Calculated properties

Q: What does DFT-r2SCAN give for a (10-17) slab of AcNi₂Ge in R-3m (NM calculation)?
A: The vacuum work function is 3.1 eV.

Q: What does DFT-r2SCAN give for a (010) slab of ZnPt₃O₄ in Cmmm?
A: The vacuum work function is 4.9 eV.

Q: What does DFT-r2SCAN give for the (331) surface of Mn2WGa in Fm-3m?
A: The vacuum work function is 4.5 eV.

Q: What does DFT-r2SCAN give for the (105) surface of Co5Al4Si in P4/mmm?
A: The vacuum work function is 4.9 eV.

Q: What does DFT-r2SCAN give for a (130) slab of NaFe₄N₄ in I4/m?
A: The vacuum work function is 4.1 eV.

Task: estimate the DFT-r2SCAN result for the (311) surface of Co8B in Fm-3m.
Answer: vacuum work function 4.5 eV

Q: What does DFT-r2SCAN give for the (110) surface of MoMnC in Pmn21?
A: The vacuum work function is 4.0 eV.

Task: estimate the r²SCAN+rVV10 result for the (11-24) surface of NiAs-type CrSe in P63/mmc.
Answer: vacuum work function 4.1 eV